Simulation summary

formula & space group & case & theory & remark & result \\
\hline
LaVOSe2 & C2/m & Mn substituting for V (12-fold site), 1 in 6 & HSE06 & - & density of states within about 0.4 eV of the Fermi level 0.048 states/eV per atom; spin polarisation near the Fermi level 77.50 %; net spin moment of the cell 14 μB; largest spin moment on one atom 3.580 μB \\
monoclinic Ta₃V₂C₅ & C2/m & P(C) defect (next to 3 Ta and 3 V), 1 in 15 & HSE06 & - & density of states within about 0.4 eV of the Fermi level 0.223 states/eV per atom \\
tetragonal Fe₂GaSi & P4/mmm & As(Si) defect, 1 in 8 & PBEsol & doubtful & density of states within about 0.4 eV of the Fermi level 0.799 states/eV per atom; net spin moment of the cell 0.000 μB; largest spin moment on one atom 0.000 μB \\
monoclinic Sc₆SiSe₃S₂ & C2/m & In(Sc) defect (site 2 of 2), 1 in 18 & PBEsol & - & density of states within about 0.4 eV of the Fermi level 0.442 states/eV per atom \\
CaY2ZrP4 & P2/m & Ti substituting for Y (site 2 of 2), 1 in 8 & r2SCAN & - & density of states within about 0.4 eV of the Fermi level 0.148 states/eV per atom \\
trigonal Sn₂Si₉C & P3m1 & P(Si) defect (site 6 of 9), 1 in 27 & PBEsol & - & density of states within about 0.4 eV of the Fermi level 0.227 states/eV per atom \\
Y3Co7Ni2 & C2/m & - & r2SCAN & - & density of states within about 0.4 eV of the Fermi level 0.953 states/eV per atom; spin polarisation near the Fermi level -58.51 %; largest spin moment on one atom 1.690 μB \\
tetragonal yttrium dicarbide & - & Ge(C) defect, 1 in 16 & PBEsol & - & density of states within about 0.4 eV of the Fermi level 0.263 states/eV per atom \\
Co2HfSi2 & I4/mmm & Li substituting for Hf, 1 in 5 & HSE12 & - & density of states within about 0.4 eV of the Fermi level 0.235 states/eV per atom \\
ZrTiTa2Si8 & Pmm2 & Nb substituting for Ta (site 2 of 2), 1 in 8 & HSE06 & - & density of states within about 0.4 eV of the Fermi level 0.325 states/eV per atom \\
trigonal RuRh₂Ga₃ & P3̄m1 & - & HSE06 & - & density of states within about 0.4 eV of the Fermi level 0.169 states/eV per atom \\
Co6PdNi & P3m1 & Cu substituting for Co (site 5 of 6), 16.7% Cu & PBEsol & - & density of states within about 0.4 eV of the Fermi level 0.964 states/eV per atom; spin polarisation near the Fermi level -58.94 %; net spin moment of the cell 9.172 μB; largest spin moment on one atom 1.817 μB \\
tetragonal Fe₃CoAl₄ & P4/mmm & - & PBEsol & - & density of states within about 0.4 eV of the Fermi level 0.947 states/eV per atom; largest spin moment on one atom 0.740 μB \\
tetragonal SrVNiAs₂ & I4̄m2 & Pt(Ni) defect, 1 in 5 & PBEsol & - & density of states within about 0.4 eV of the Fermi level 0.569 states/eV per atom; spin polarisation near the Fermi level 39.27 %; net spin moment of the cell 5.285 μB; largest spin moment on one atom 1.095 μB \\
trigonal Hf₃Zr₂Se₆Te₄ & P3m1 & Sn(Zr) defect (site 1 of 2), 1 in 6 & rVV10 & - & density of states within about 0.4 eV of the Fermi level 0.257 states/eV per atom \\
hexagonal MnCoGe & P6₃/mmc & Ir(Ge) defect, 1 in 12 & HSE06 & - & density of states within about 0.4 eV of the Fermi level 0.319 states/eV per atom; spin polarisation near the Fermi level -1.76 %; net spin moment of the cell 54.9 μB; largest spin moment on one atom 3.781 μB \\